HSE06 on r2SCAN geometries gives a Zn atom (bonded to 4 O; to 3 O without the defect; 2.43 Å from the defect) at interstitial H (charge +1; as a hydroxyl; nearest metals Zn at 2.4 Å, In at 2.5 Å, Zn at 2.6 Å, Ga at 3.3 Å and Ga at 3.7 Å) in low-density a-InGaZnO4 model with ρ = 4.75 g·cm⁻³ (remark: such values missed their lab check; a learned potential made the glass; the sign means little, as η is near 1) a QCC C_Q for Zn-67 of -25.4 MHz.